Hg₄BeSe₅ (space group I4̄), +1.6% biaxial (100) strain at constant perpendicular cell length; SOGGA; theoretical band gap: 0.0 eV
Ag₂SrS₂ (space group I4₁/amd), [100] axis strained uniaxially by -0.75%; hybrid DFT (HSE06); theoretical band gap: 3.1 eV
MoTa₄Nb (space group C2/m); DFT (PBEsol); theoretical band gap: 0.0 eV
Zr₃S₂Se₂Te₂ (space group P3m1), P3m1-type order, 21% pairs of dissimilar atoms; HSE06+D3(BJ) (remark: doubtful: a label or description may not fit the structure that was computed); theoretical band gap: 0.4 eV
Pd2AuMg (space group P42/mmc), +1.5% uniaxial strain along [110]; SCAN; theoretical band gap: 0.0 eV
Ru₂LuGeSi (space group I4mm); PBEsol+DMFT; theoretical band gap: 0.0 eV
Nb₅C₄N (space group R3̄m), under 5 GPa; AM05; theoretical band gap: 0.0 eV
Cu₅AgNi (space group R3m), biaxially strained by +2% in the (0001) plane; DFT (PBEsol); theoretical band gap: 0.0 eV
CsCdCl2Br (space group P4/mmm); evGW@r2SCAN; theoretical band gap: 4.0 eV
Mo₆W₂Nb₃Ta (space group Immm), under 6 GPa; DFT (r2SCAN); theoretical band gap: 0.0 eV
Ge2SiN4 (space group Fd-3m); HSE06@PBE; theoretical band gap: 2.9 eV
SnAg₂BeTe₄ (space group Fmm2); r2SCAN-L; theoretical band gap: 0.0 eV
Cu4AlGa2BS8 (space group C2); PBE0; theoretical band gap: 3.4 eV
Mo₂PbSrO₈ (space group I4̄), [001] axis strained uniaxially by +0.8%; DFT (r2SCAN); theoretical band gap: 3.3 eV
C₅H₁₃N₃O₃ (space group P1̄), +2% biaxial (001) strain at constant perpendicular cell length; HSE06+D3(BJ); theoretical band gap: 5.7 eV
WAs₂ (space group I4/mcm), in the WSb₂ lattice; DFT (PBEsol); theoretical band gap: 0.0 eV